Simulation summary

transition-state theory on rev-vdW-DF2//r2SCAN+rVV10 gives the reaction C7H18NO2Si* → C3H8N* + C4H10O2Si* at a full inhibitor layer of (3-aminopropyl)triethoxysilane (bound by APTES → SiC7H18NO2* + C2H5O*; 1.3 per nm²) on pristine W(110) (surface cell area 1.48 nm²) (remark: r2SCAN+rVV10 missed its lab check on layers' densities and losses; with estimated vibrations) an Arrhenius activation energy of the forward reaction at 250 °C of 0.71 eV, a log10 of the forward reaction rate constant in s⁻¹, T = 250 °C of 6.3 and a log10 of the gross forward rate per site in s⁻¹ at 250 °C, not corrected for the reverse reaction of 6.3.
transition-state theory on optB88-vdW//r2SCAN+rVV10 predicts that the reaction C6H11O* + H* → C6H12O at a full inhibitor layer of 3-hexyne (bound by hexyne + H* → C6H11*; 2.8 per nm²) on wz-CoO(0001) with 5.7 bridging OH nm⁻², as a model of the native oxide on cobalt (surface cell area 1.40 nm²) (remark: r2SCAN+rVV10 missed its lab check on layers' densities and losses; the saddle may be that of another motion; this method nearly closes the oxide's gap) has an Arrhenius activation energy of the forward reaction at 250 °C of 1.52 eV, a log10 of the forward reaction rate constant in s⁻¹, T = 250 °C of -1.0 and a log10 of the back-reaction rate constant in s⁻¹ at 250 °C of 11.4.
transition-state theory on optB88-vdW//r2SCAN+rVV10 gives the reaction 2 PC6H6O3* → PC6H6O2* + PC6H5O3* + HO* at a full inhibitor layer of phenylphosphonic acid (bound by PhPO3H2 → PC6H6O3* + ½ H2; 4.7 per nm²) on pristine Cu(111) (surface cell area 1.48 nm²) (remark: r2SCAN+rVV10 missed its lab check on layers' densities and losses; with estimated vibrations) an Arrhenius activation energy of the forward reaction at 250 °C of 2.64 eV, a log10 of the forward reaction rate constant in s⁻¹, T = 250 °C of -11.9 and a log10 of the gross forward rate per site in s⁻¹ at 250 °C, not corrected for the reverse reaction of -11.9.
transition-state theory on optB88-vdW//r2SCAN+rVV10 predicts that the reaction C6H12BO3* + H* → C6H13BO3 at a full inhibitor layer of pinacolborane (bound by HBpin + H* → BC6H12O2* + H2; 2.7 per nm²) on amorphous Al2O3 with 7.2 OH per nm² (1.11 nm² cell) (remark: r2SCAN+rVV10 missed its lab check on layers' densities and losses; one patch of a glass that a learned potential made; the slab has a lower form) has an Arrhenius activation energy of the forward reaction at 250 °C of 0.55 eV, a log10 of the forward reaction rate constant in s⁻¹, T = 250 °C of 7.8, a log10 of the back-reaction rate constant in s⁻¹ at 250 °C of 12.0, an Arrhenius desorption energy E_des of the gaseous product, T = 250 °C of 1.00 eV and a log10 k_des (k_des in s⁻¹) for the gaseous product at 250 °C of 8.5.